First-principles data

Q: What does harmonic transition-state theory on RPBE//rev-vdW-DF2 give for the reaction CH2C(OH)CHCO* → CH2C(O)CHCO* + H* on Pt(111)?
A: The log10 kf(200 °C) in s⁻¹ is 7.9, the log10 kf(300 °C) in s⁻¹ is 8.8, the log10 kf(400 °C) in s⁻¹ is 9.4, the log10 kb (s⁻¹ per site, unit coverages) at 300 °C is 10.1 and the base-10 logarithm of the reactive sticking coefficient at 300 °C is 0.0.

Q: What does harmonic transition-state theory on RPBE//rev-vdW-DF2 give for the reaction Ti(C2H5)CpCl2* → TiCpCl2* + C2H5* on Al-terminated Al3Ti(110) (remark: a bond is so stretched that an adsorbate may be little more than its pieces; no saddle was found on the path)?
A: The log10 kf(200 °C) in s⁻¹ is 10.6, the log10 kf(300 °C) in s⁻¹ is 11.3 and the log10 kf(400 °C) in s⁻¹ is 11.7.

Task: estimate the harmonic transition-state theory on optB88-vdW//rev-vdW-DF2 result for the reaction Si2H6* → SiH3SiH2* + H* on Si-terminated MnP-type RhSi(011) (axes b < a < c) precovered with 4.4 CH2CHCH2 per nm² (slab cell with a surface area of 1.58 nm²) (remark: the same calculation in rev-vdW-DF2 missed its lab check on clean surfaces' barriers; an adsorbed state may be short-lived; the barrier may be too high, as the path starts above the reactants' lowest state; the layer rearranges into a higher form than its reference, and a lower one may exist; the saddle is mainly another motion than the bond's breaking).
Answer: log10 kf(200 °C) in s⁻¹ -1.0, log10 kf(300 °C) in s⁻¹ 1.0 and log10 kf(400 °C) in s⁻¹ 2.3

Q: What does harmonic transition-state theory on optB88-vdW//rev-vdW-DF2 give for the reaction Sc(acac)3* → Sc(CH3C(O)CHC(CH2)O)(acac)2* + H* on Al/Sc-terminated Al3Sc(111) precovered with 6.9 H per nm² (2.03 nm² cell, acac: acetylacetonate) (remark: the same calculation in rev-vdW-DF2 missed its lab check on clean surfaces' barriers; the search may have missed a lower arrangement of the layer; may be too fast, as any rise to the separated fragments isn't counted)?
A: The log10 kf(200 °C) in s⁻¹ is 2.6, the log10 kf(300 °C) in s⁻¹ is 4.1 and the log10 kf(400 °C) in s⁻¹ is 5.2.

Q: What does harmonic transition-state theory on rev-vdW-DF2 give for the surface step Al(acac)(CH3)2* → Al(CH3)2* + acac* on the ruthenium (10-11) surface (acac: acetylacetonate) (remark: this method missed its lab check on barriers; the path may rise further; only an estimate, as no saddle converged)?
A: The log10 kf(200 °C) in s⁻¹ is -3.2, the log10 kf(300 °C) in s⁻¹ is -0.1, the log10 kf(400 °C) in s⁻¹ is 2.0, the log10 kb (s⁻¹ per site, unit coverages) at 300 °C is 3.4 and the base-10 logarithm of the reactive sticking coefficient at 300 °C is 0.0.

Task: estimate the harmonic transition-state theory on RPBE//rev-vdW-DF2 result for the surface reaction W(cyclo[CCHCHCHCHCH])(C6H6)_ads → W(C6H6)_ads + cyclo[CCHCHCHCHCH]_ads on W(110) (remark: an adsorbate's ring lies on the surface, and has nearly left its metal).
Answer: log10 kf(200 °C) in s⁻¹ 7.8, log10 kf(300 °C) in s⁻¹ 8.9, log10 kf(400 °C) in s⁻¹ 9.6 and log10 kb (s⁻¹ per site, unit coverages) at 300 °C 11.1

Q: What does harmonic transition-state theory on optB88-vdW//rev-vdW-DF2 give for the elementary step Ir(acac)(CO)2(ads) → Ir(CO)2(ads) + acac(ads) on NH-precovered Ir(111) (5.6 NH/nm²) (1.61 nm² cell, acac: acetylacetonate) (remark: the same calculation in rev-vdW-DF2 missed its lab check on clean surfaces' barriers; the layer has a lower arrangement that the search missed; the barrier may be far too high, as the path may not begin at the reactant's lowest pose; the layer rearranges into a higher form than its reference, and a lower one may exist; the search may have missed a lower arrangement of the layer; DFT didn't follow the whole path; may be too fast, as any rise to the separated fragments isn't counted)?
A: The log10 kf(200 °C) in s⁻¹ is -6.8, the log10 kf(300 °C) in s⁻¹ is -3.2, the log10 kf(400 °C) in s⁻¹ is -0.7 and the log10(reaction probability per collision from the gas) at 300 °C, site blocking by the layer ignored is -1.5.

Task: estimate the harmonic transition-state theory on rev-vdW-DF2 result for WO2* → WO* + O* on Si-terminated tetragonal WSi2(112) with 16.9 preadsorbed Si atoms/nm² (slab cell with a surface area of 1.24 nm²) (remark: this method missed its lab check on clean surfaces' barriers; the surface itself rearranges; an adsorbed state may be short-lived; the layer has a lower arrangement that the search missed).
Answer: log10 kf(200 °C) in s⁻¹ 12.5, log10 kf(300 °C) in s⁻¹ 12.5 and log10 kf(400 °C) in s⁻¹ 12.5

Q: What does harmonic transition-state theory on optB88-vdW//rev-vdW-DF2 give for the reaction AlH2(CH3)* → AlH(CH3)* + H* on Al/Cu-terminated θ-CuAl2(101) (remark: the same calculation in rev-vdW-DF2 missed its lab check on barriers)?
A: The log10 kf(200 °C) in s⁻¹ is 10.9, the log10 kf(300 °C) in s⁻¹ is 11.3, the log10 kf(400 °C) in s⁻¹ is 11.5, the log10 kb (s⁻¹ per site, unit coverages) at 300 °C is 10.1 and the base-10 logarithm of the reactive sticking coefficient at 300 °C is 0.0.

Q: What does harmonic transition-state theory on r²SCAN+rVV10//rev-vdW-DF2 give for the reaction IrCl3* → IrCl2* + Cl* on Si-terminated IrSi(011) (axes b < a < c) precovered with 3.8 N(CH3)2 per nm² (1.57 nm² cell) (remark: the same calculation in rev-vdW-DF2 missed its lab check on clean surfaces' barriers; the layer rearranges into a higher form than its reference, and a lower one may exist; an adsorbed state may be short-lived; it may split as it lands; the saddle has no imaginary mode on a rigid slab; an earlier saddle may be higher; may be too fast, as any rise to the separated fragments isn't counted)?
A: The log10 kf(200 °C) in s⁻¹ is 11.7, the log10 kf(300 °C) in s⁻¹ is 11.8 and the log10 kf(400 °C) in s⁻¹ is 11.8.

Q: What does harmonic transition-state theory on rev-vdW-DF2 give for scission of surface-bound SiCl3CH3 into surface-bound CH3 and SiCl3 on the Si/Ti termination of Ti5Si3(0001) (remark: this method missed its lab check on barriers; the program warned about an electronic state; only an estimate, as no saddle converged)?
A: The log10 kf(200 °C) in s⁻¹ is 11.6, the log10 kf(300 °C) in s⁻¹ is 11.9, the log10 kf(400 °C) in s⁻¹ is 12.1, the log10 kb (s⁻¹ per site, unit coverages) at 300 °C is -9.2 and the base-10 logarithm of the reactive sticking coefficient at 300 °C is 0.0.

Q: What does harmonic transition-state theory on r²SCAN+rVV10//rev-vdW-DF2 give for the reaction CH3C(C)NH2* → CH2C(C)NH2* + H* on Co/Si-terminated CoSi2(110) (remark: the same calculation in rev-vdW-DF2 missed its lab check on barriers; the barrier may be too low, as DFT didn't follow the whole path)?
A: The log10 kf(200 °C) in s⁻¹ is 0.9, the log10 kf(300 °C) in s⁻¹ is 2.6, the log10 kf(400 °C) in s⁻¹ is 3.9 and the log10 kb (s⁻¹ per site, unit coverages) at 300 °C is 5.2.

Q: What does harmonic transition-state theory on optB88-vdW//rev-vdW-DF2 give for the reaction N2H4* + F* → NH2NH* + HF* on Rh(111) precovered with 9.9 F per nm² (1.01 nm² cell) (remark: the same calculation in rev-vdW-DF2 missed its lab check on clean surfaces' barriers)?
A: The log10 of the forward reaction rate per site in s⁻¹ at unit coverages and 200 °C is 7.0, the log10 of the forward reaction rate per site in s⁻¹ at unit coverages and 300 °C is 8.0 and the log10 of the forward reaction rate per site in s⁻¹ at unit coverages and 400 °C is 8.8.

Q: What does harmonic transition-state theory on RPBE//rev-vdW-DF2 give for the reaction AlH(CH3)2* → AlH(CH3)* + CH3* on Al-terminated RuAl(100) precovered with 2.5 Me-amd per nm² (1.61 nm² cell, Me-amd: N,N'-dimethylacetamidinate)?
A: The log10 kf(200 °C) in s⁻¹ is 4.0, the log10 kf(300 °C) in s⁻¹ is 5.6, the log10 kf(400 °C) in s⁻¹ is 6.8, the log10 kb (s⁻¹ per site, unit coverages) at 300 °C is 6.3 and the log10(reaction probability per collision from the gas) at 300 °C, site blocking by the layer ignored is -12.8.

Task: estimate the harmonic transition-state theory on r²SCAN+rVV10//rev-vdW-DF2 result for Ta(CH3O)4(NH)* isomerization to Ta(CH3OH)(CH3O)3N* on ε-TaN(10-11) (N termination) (remark: the same calculation in rev-vdW-DF2 missed its lab check on barriers).
Answer: log10 kf(200 °C) in s⁻¹ 1.3, log10 kf(300 °C) in s⁻¹ 3.6, log10 kf(400 °C) in s⁻¹ 5.1 and log₁₀ of the backward rate constant kb (s⁻¹) at 300 °C 7.5

Q: What does harmonic transition-state theory on optB88-vdW//rev-vdW-DF2 give for the reaction CoCp(CO)2* → Co(cyclo[CCHCHCHCH])(CO)2* + H* on Co/Si-terminated CoSi(100) precovered with 20.5 Co per nm² (slab cell with a surface area of 1.56 nm²) (remark: the same calculation in rev-vdW-DF2 missed its lab check on clean surfaces' barriers; a pose with a barely broken bond is lower; an adsorbate's ring lies on the surface, and has nearly left its metal; an adsorbed state may be short-lived; it may split as it lands; may be too fast, as any rise to the separated fragments isn't counted)?
A: The log10 kf(200 °C) in s⁻¹ is 7.0, the log10 kf(300 °C) in s⁻¹ is 7.9 and the log10 kf(400 °C) in s⁻¹ is 8.6.